[PBEsol ΔSCF on r²SCAN+rVV10 geometries] clean W(110), C atom (in C4H4; bonded to H and C, and to 2 W of the surface) of reacted thiophene (split into C4H4 (on W) and S (on W)), coverage 0.88 per nm² (remark: not checked against measurements; other products may be lower): core-level C 1s binding-energy shift (relative to C bonded to H, C and S in gaseous thiophene, after adding the adsorbate-free surface's work function) = -2.84 eV